Calculated properties

With rev-vdW-DF2, we obtain for adsorbed CH3N(C)CH2 on Ni(111) a net QTAIM charge on the adsorbate of -0.40 e, a ΔΦ_ads at an area of 0.85 nm² per adsorbate of -1.09 eV and a highest adsorbate normal-mode frequency (harmonic approximation) of 3044 1/cm.
With r2SCAN+rVV10, we obtain for HfCp2Me2 adsorbed on α-cristobalite SiO2(101) with 4.9 single silanols per nm² (not dissociated, surface concentration 0.61E14 cm-2) a net atoms-in-molecules (Bader) charge on the adsorbate of 0.03 e and a vacuum energy level shift on adsorption of -0.02 eV.
Calculations on Ru(CH3C(O)CHC(CH2)O)(acac)2 adsorbed on Ru(0001) precovered with 15.7 Si per nm² (1.59 nm² cell, acac: acetylacetonate) with rev-vdW-DF2 (remark: the search may have missed a lower arrangement of the layer) yield a net QTAIM charge on the adsorbate of -4.08 e, a Δφ on adsorption of -1.07 eV and a highest adsorbate normal-mode frequency (harmonic approximation) of 3167 1/cm.
With r2SCAN+rVV10, we obtain for SiMe2(NMe2)2 adsorbed on hydroxylated monoclinic HfO2(-111), with 2.3 terminal OH and 2.3 bridging OH per nm² (not dissociated, surface concentration 0.76E14 cm-2) a net atoms-in-molecules (Bader) charge on the adsorbate of 0.07 e and a vacuum energy level shift on adsorption of -0.78 eV.
With rev-vdW-DF2, we obtain for an adsorbed Mo atom on Si-terminated tetragonal MoSi2(112) in the presence of preadsorbed F (12.1 atoms nm⁻²) (slab cell with a surface area of 1.24 nm²) (remark: the surface itself rearranges; an adsorbed atom has sunk below the surface; may include a further rebuilding of the surface) a net QTAIM charge on the adsorbate of 0.61 e, a Δφ on adsorption of -0.32 eV and a highest adsorbate normal-mode frequency (harmonic approximation) of 193 1/cm.
With rev-vdW-DF2, we obtain for SiH2Cl2 adsorbed on silicon-terminated C54-TiSi2(111) after deposition of 8.8 at./nm² of silicon (slab cell with a surface area of 1.36 nm²) a net QTAIM charge on the adsorbate of -0.05 e, a Δφ on adsorption of -0.14 eV and a highest adsorbate normal-mode frequency (harmonic approximation) of 2213 1/cm.
Calculations on adsorbed CHCHCHC(CH)CHC on Rh(111) with rev-vdW-DF2 yield a net QTAIM charge on the adsorbate of -0.73 e, a ΔΦ_ads at an area of 1.01 nm² per adsorbate of -0.96 eV and a highest adsorbate normal-mode frequency (harmonic approximation) of 3053 1/cm.
Calculations on the cyclo-CH(O)CH2CH2CHCHCH adsorption structure on Mo(110) with rev-vdW-DF2 yield a net QTAIM charge on the adsorbate of -1.50 e, a ΔΦ_ads at an area of 1.12 nm² per adsorbate of -0.89 eV and a highest adsorbate normal-mode frequency (harmonic approximation) of 2983 1/cm.